crystal & symmetry & system & functional & remark & energy of formation [eV per atom] & observed \\
\hline
TiTaW$_{2}$ & Pmmm, orthorhombic & - & DFT-LDA & - & -0.04 & - \\
TaGe & P6$_{3}$/mmc, hexagonal & - & GGA-PBEsol & - & -0.21 & - \\
AlZrTaC$_{3}$ & C2/c, monoclinic & - & GGA-PBE & - & -0.36 & - \\
hexagonal WSi$_{2}$ & - & - & GGA-PBEsol & - & -0.37 & WSi2 (I4/mmm): formation enthalpy -94.1 kJ/mol (298 K) \\
InVP2I2 & P-6m2 & - & SCAN & doubtful: it includes the strain energy of another functional's geometry & -0.25 & - \\
Pb4Si3C & P3m1 & - & GGA-PBE & - & 0.76 & - \\
ZrSn3O8 & P2 & - & DFT-LDA & doubtful: it includes the strain energy of another functional's geometry & -2.46 & - \\
EuRh$_{3}$Ge$_{2}$ & Imma, orthorhombic & - & PBE+U & - & -0.71 & - \\
HfPtSi$_{2}$ & Pmmm, orthorhombic & - & PET-MAD-S 1.6 (machine-learned potential) & doubtful & -0.60 & - \\
HfZrSe$_{4}$ & Pmmn, orthorhombic & - & SevenNet-0+D3(BJ) (machine-learned potential) & - & -1.20 & - \\
Pb3Si3C2 & P3m1 & - & GGA-PBEsol & - & 0.32 & - \\
InSb & Cmcm & - & GGA-PBE & doubtful: it includes the strain energy of another functional's geometry & 0.00 & InSb (F-43m): formation enthalpy -30.5 kJ/mol (298.15 K) \\
CeFeSi & P4/nmm, tetragonal & - & GGA-PBE & doubtful: it includes the strain energy of another functional's geometry & -0.59 & - \\
Sc$_{4}$MnGa$_{3}$ & I4/mcm, tetragonal & - & GGA-PBE & - & -0.48 & - \\
Pb4S2SeTe & Cmmm & - & GGA-PBE & - & -0.52 & - \\
GeSi$_{3}$O$_{8}$ & Imm2, orthorhombic & - & GGA-PBE & - & -2.35 & - \\
GaAl$_{3}$N$_{4}$ & Cm, monoclinic & Cm order with 46% unlike pairs & SCAN & doubtful: it includes the strain energy of another functional's geometry & -1.44 & - \\
TiTaNbN$_{3}$ & Imm2, orthorhombic & - & GGA-PBEsol & doubtful: it includes the strain energy of another functional's geometry & -1.44 & - \\
Pr$_{2}$Ni$_{7}$P$_{4}$ & Pmn2$_{1}$, orthorhombic & - & GGA-PBE & - & -0.84 & - \\
NaLaZr$_{2}$O$_{6}$ & Cm, monoclinic & - & r²SCAN & doubtful: it includes the strain energy of another functional's geometry & -3.49 & - \\
TiSi$_{3}$O$_{8}$ & Cmmm, orthorhombic & - & r²SCAN & doubtful: it includes the strain energy of another functional's geometry & -2.96 & - \\
TaSbO$_{5}$ & I4mm, tetragonal & - & GGA-PBE & - & -1.91 & - \\
Na2Mg2CSe & Pmm2 & - & r²SCAN & doubtful: it includes the strain energy of another functional's geometry & -0.17 & - \\
TaNbSe$_{5}$ & I4mm, tetragonal & - & r²SCAN & doubtful: it includes the strain energy of another functional's geometry & -0.35 & - \\